Computed values

Formula, Space group, Case, Method, Remark, Result
Rh(111) (clean surface), -, "N atom (in C6H18N3Si; bonded to 2 C and Si, and to Rh of the surface; one of 2 alike) of reacted SiH(NMe2)3 (split into C6H18N3Si (on Rh) and H (on Rh)), 1.01 nm⁻² coverage", r2SCAN ΔSCF on r2SCAN+rVV10 geometries, not checked against measurements; other products may be lower, "core-level N 1s binding-energy shift (relative to N bonded to 2 C and Si in gaseous SiH(NMe2)3, after adding the adsorbate-free surface's work function) 0.36 eV; initial-state part of the N 1s shift (relative to N bonded to 2 C and Si in gaseous SiH(NMe2)3, after adding the adsorbate-free surface's work function) 3.12 eV; final-state (screening) part of the N 1s shift (relative to N bonded to 2 C and Si in gaseous SiH(NMe2)3, after adding the adsorbate-free surface's work function) -2.76 eV"
diamond cubic Si, Fd-3m, "As on Si's site next to N on Si's site, charge 0, atom: N with 3 Si at 1.83 Å, part of the defect", PBEsol ΔSCF on r2SCAN geometries, such values missed their lab check; one k-point can split like atoms by about 0.3 eV, core-level N 1s binding-energy shift (relative to N on Si's site at charge -1) 0.40 eV
"dried a-SiO2 with strained, exposed Si atoms and 1.4 free OH groups per nm²", -, "N atom (bonded to 2 C and Si, and to Si of the surface) of intact adsorbed SiH3(NiPr2), 0.69 nm⁻² coverage", HSE06 ΔSCF on r2SCAN+rVV10 geometries, "not checked against measurements; one small patch, and a learned potential made the glass; the surface is metastable, as it has a lower form; at best metastable, as a reacted form is lower", core-level N 1s binding-energy shift (relative to N bonded to 2 C and Si in gaseous SiH3(NiPr2)) 2.17 eV
ruthenium (0001) bearing a complete H adlayer in the fcc positions, -, "N atom (in C2H7N, which has no bond to the surface; bonded to H and 2 C) of reacted Sn(NMe2)4 (split into C6H18N3Sn (on Ru) and C2H7N (with H from the slab, with no bond to the surface)), 0.99 nm⁻² coverage", RPBE ΔSCF on r2SCAN+rVV10 geometries, "not checked against measurements; other products may be lower; a charge-transfer final state, so the main line may lie higher", "core-level N 1s binding-energy shift (relative to N bonded to 2 C and Sn in gaseous Sn(NMe2)4, after adding the adsorbate-free surface's work function) 0.29 eV"
pristine (-111) facet of m-HfO2, -, "N atom (in H6NSi2; bonded to 2 Si, and to Hf of the surface) of reacted trisilylamine (split into SiH3 (on O) and H6NSi2 (on Hf)), 0.76 nm⁻² coverage", PBEsol ΔSCF on r2SCAN+rVV10 geometries, not checked against measurements; other products may be lower, core-level N 1s binding-energy shift (relative to N bonded to 3 Si in gaseous SiH3(NSi2H6)) -1.93 eV
Al(111) (clean surface), -, "N atom (bonded to 2 H, and to 2 Al of the surface) of intact adsorbed NH2, 0.91 nm⁻² coverage", r2SCAN ΔSCF on r2SCAN+rVV10 geometries, not checked against measurements, "core-level N 1s binding-energy shift (relative to N bonded to 3 H in gaseous NH3, after adding the adsorbate-free surface's work function) -2.68 eV; initial-state part of the N 1s shift (relative to N bonded to 3 H in gaseous NH3, after adding the adsorbate-free surface's work function) 1.46 eV; final-state (screening) part of the N 1s shift (relative to N bonded to 3 H in gaseous NH3, after adding the adsorbate-free surface's work function) -4.14 eV"
"bare CoSi2(111), ending in a Si-Co-Si trilayer", -, "N atom (in C6H16NSi; bonded to 2 C and Si, and to Si of the surface) of reacted SiH3(NiPr2) (split into C6H16NSi (on Co and Si) and H (on Co and Si)), coverage 0.91 per nm²", RPBE ΔSCF on r2SCAN+rVV10 geometries, not checked against measurements; other products may be lower, "core-level N 1s binding-energy shift (relative to N bonded to 2 C and Si in gaseous SiH3(NiPr2), after adding the adsorbate-free surface's work function) -0.12 eV"
Si3N4 on the polar faces of Al0.25Ga0.75N, -, N atom (bonded to 3 Si at 1.61 to 1.72 Å; 3.4 Å from the defect's centre; 5.6 Å into the amorphous Si3N4 from the interface at the N face (000-1) of Al0.25Ga0.75N) at an N vacancy (charge -1; 3.4 Å into the amorphous Si3N4 from the interface at the metal face (0001) of Al0.25Ga0.75N) in a stack, r2SCAN ΔSCF on HSE06 geometries, atoms' shifts narrowly missed their lab check; one small model of the interface, core-level N 1s binding-energy shift (relative to the same atom without the defect) -0.86 eV
(0001)-oriented α-Al2O3 with its surface hydroxylated to 15.3 bridging OH per nm², -, "N atom (in C10H24MoN3; bonded to 2 C and Mo; accepting an H bond from O) of the adsorbed product of the step O-H* + Mo(NtBu)2(NMe2)2 → O-Mo(NtBu)2(NMe2)* + HNMe2, 0.73 nm⁻² coverage", HSE06 ΔSCF on r2SCAN+rVV10 geometries, not checked against measurements; the product may have lower forms, core-level N 1s binding-energy shift (relative to N bonded to 2 C and Mo in gaseous Mo(NtBu)2(NMe2)2) -0.27 eV
bare Cu(111), -, "N atom (bonded to 2 O) of intact adsorbed NO2, coverage 1.14 per nm²", PBEsol ΔSCF on r2SCAN+rVV10 geometries, not checked against measurements, "core-level N 1s binding-energy shift (relative to N bonded to 3 H in gaseous NH3, after adding the adsorbate-free surface's work function) 0.02 eV"
GaN (gallium mononitride), -, "(As_N–H_i) defect complex, charge +1, atom: N with 1 H at 1.03 Å and 3 Ga at 1.97 to 1.98 Å, 1.0 Å from the defect", r2SCAN ΔSCF, such values missed their lab check, core-level N 1s binding-energy shift (relative to the perfect crystal) 1.12 eV; initial-state part of the N 1s shift (relative to the perfect crystal) 0.94 eV; final-state (screening) part of the N 1s shift (relative to the perfect crystal) 0.18 eV
β-trisilicon tetranitride, -, "(Al_Si–O_i) defect complex, charge -1, atom: N with 1 O at 1.51 Å, 2 Si at 1.74 Å and 1 Al at 1.95 Å, 1.5 Å from the defect", PBEsol ΔSCF on r2SCAN geometries, such values missed their lab check, core-level N 1s binding-energy shift (relative to the same site in the perfect crystal) 1.13 eV; core-level N 1s binding-energy shift (relative to the mean over N's sites in the perfect crystal) 1.23 eV
W(110) (clean surface), -, "N atom (bonded to 2 H and N, and to W of the surface; one of 2 alike) of intact adsorbed N2H4, 0.88 nm⁻² coverage", RPBE ΔSCF on r2SCAN+rVV10 geometries, not checked against measurements, "core-level N 1s binding-energy shift (relative to N bonded to 2 H and N in gaseous N2H4, after adding the adsorbate-free surface's work function) -0.06 eV"
clean TiN(100) slab, -, "N atom (bonded to 2 C, and to Ti of the surface) of intact adsorbed imidazole, 0.86 nm⁻² coverage", PBEsol ΔSCF on r2SCAN+rVV10 geometries, not checked against measurements; the hole is probably overscreened in this small cell, "core-level N 1s binding-energy shift (relative to N bonded to 2 C in gaseous imidazole, after adding the adsorbate-free surface's work function) -1.55 eV"
AlN (aluminium nitride), -, "Pt_Al center, charge -3, atom: N with 3 Al at 1.79 to 1.80 Å, 2.5 Å from the defect", PBEsol ΔSCF on r2SCAN geometries, such values missed their lab check, core-level N 1s binding-energy shift (relative to the perfect crystal) -2.66 eV
Si3N4/Si(001), -, N atom (bonded to 2 Si at 1.63 to 1.65 Å with an angle of 127°; 0.0 Å from the defect's centre; 0.3 Å into the amorphous Si3N4 from the interface) at an N dangling bond (backed by two Si) (charge -1; 0.3 Å into the amorphous Si3N4 from the interface) in a stack, PBEsol ΔSCF on HSE06 geometries, atoms' shifts narrowly missed their lab check; one small model of the interface, core-level N 1s binding-energy shift (relative to the mean line inside the amorphous Si3N4 without the defect) -2.41 eV; initial-state part of the N 1s shift (relative to the mean line inside the amorphous Si3N4 without the defect) -1.83 eV; final-state (screening) part of the N 1s shift (relative to the mean line inside the amorphous Si3N4 without the defect) -0.58 eV
"orthorhombic Hf0.5Zr0.5O2 thin film between (111)-oriented TiN electrodes, with 5.6 additional oxygen atoms per square nanometer", -, N atom (bonded to 4 Ti at 1.85 to 2.43 Å; 2.2 Å from the defect's centre; 0.4 Å into the electrode from the electrode's outer plane that the polarization points towards) at interstitial O (2.6 Å into the electrode from the electrode's outer plane that the polarization points towards) in a stack, PBEsol ΔSCF on r2SCAN geometries, atoms' shifts narrowly missed their lab check; one small model of the interface; the oxide has a head-to-head domain wall, core-level N 1s binding-energy shift (relative to the same atom without the defect) -1.28 eV; initial-state part of the N 1s shift (relative to the same atom without the defect) -1.03 eV; final-state (screening) part of the N 1s shift (relative to the same atom without the defect) -0.25 eV
clean RuAl(110) slab, -, "N atom (in C5H16NSi2; bonded to H and 2 Si, and to Ru of the surface) of reacted SiMe3(NHSiMe3) (split into C5H16NSi2 (on Ru) and CH3 (on Ru)), 1.00 nm⁻² coverage", r2SCAN ΔSCF on r2SCAN+rVV10 geometries, not checked against measurements; other products may be lower, "core-level N 1s binding-energy shift (relative to N bonded to H and 2 Si in gaseous SiMe3(NHSiMe3), after adding the adsorbate-free surface's work function) -0.41 eV; initial-state part of the N 1s shift (relative to N bonded to H and 2 Si in gaseous SiMe3(NHSiMe3), after adding the adsorbate-free surface's work function) 2.12 eV; final-state (screening) part of the N 1s shift (relative to N bonded to H and 2 Si in gaseous SiMe3(NHSiMe3), after adding the adsorbate-free surface's work function) -2.53 eV"
"hydroxylated anatase TiO2(001), with 4.7 terminal OH per nm²", -, "N atom (in C11H24HfN3; bonded to 2 C and Hf; N-C 1.45 Å, N-Hf 2.08 Å) of reacted HfCp(NMe2)3 (turned into C11H24HfN3 (with H from the slab, on O)), coverage 0.78 per nm²", HSE06 ΔSCF on r2SCAN+rVV10 geometries, not checked against measurements; the real surface's full reconstruction is left out; other products may be lower, core-level N 1s binding-energy shift (relative to N bonded to 2 C and Hf in gaseous HfCp(NMe2)3) -0.15 eV
4H-carborundum, No. 186, "(Cl_C–N_C) defect complex, 4H polytype, charge 0, on the C site with 4 Si at 1.88 to 1.90 Å, atom: N with 3 Si at 1.74 to 1.78 Å, part of the defect", PBEsol ΔSCF on r2SCAN geometries, such values missed their lab check, core-level N 1s binding-energy shift (relative to N on C's site at charge +1) -1.90 eV
monoclinic gallium sesquioxide, -, "(N_O–H_i) defect complex, charge 0, on the O site with 3 Ga at 1.84 to 1.94 Å, atom: N with 1 H at 1.03 Å and 3 Ga at 1.88 to 1.96 Å, part of the defect", r2SCAN ΔSCF, such values missed their lab check, core-level N 1s binding-energy shift (relative to N on O's site at charge -1) 1.74 eV; initial-state part of the N 1s shift (relative to N on O's site at charge -1) 1.26 eV; final-state (screening) part of the N 1s shift (relative to N on O's site at charge -1) 0.48 eV
Si3N4 with an overlayer of SiO2, -, N atom (bonded to 1 H at 1.01 Å and 2 Si at 1.71 to 1.75 Å; 5.1 Å from the defect's centre; 2.9 Å into the amorphous Si3N4 from the interface) at an N vacancy (charge -1; 5.8 Å into the amorphous Si3N4 from the interface) in a stack, HSE06 ΔSCF, atoms' shifts narrowly missed their lab check; one small model of the interface, core-level N 1s binding-energy shift (relative to the same atom without the defect) -0.17 eV
Si2N2O/Si(001), -, N atom (bonded to 3 Si at 1.68 to 1.72 Å; 3.7 Å into the amorphous Si2N2O from the interface) in a stack, r2SCAN ΔSCF on HSE06 geometries, atoms' shifts narrowly missed their lab check; one small model of the interface, core-level N 1s binding-energy shift (relative to the mean line inside the amorphous Si2N2O) -0.62 eV
Al2O3/Al0.25Ga0.75N(0001), -, N atom (bonded to 1 Al at 1.83 Å and 3 Ga at 1.94 to 1.96 Å; 1.1 Å into the Al0.25Ga0.75N from the interface at the N face (000-1) of Al0.25Ga0.75N) in a stack, HSE06 ΔSCF, atoms' shifts narrowly missed their lab check; one small model of the interface; the glass has partly ordered, core-level N 1s binding-energy shift (relative to the mean line inside the Al0.25Ga0.75N) 0.00 eV